Mn<sub>B</sub> in Al<sub>7</sub>BN<sub>8</sub> (space group Cm, No. 8) (alloy with an ordered atomic arrangement) was studied in HSE06, where its minimum Mn–N interatomic distance in charge state -1 equals 2.08 Å and its manganese displacement from the lattice site in the -1 charge state equals 0.09 Å.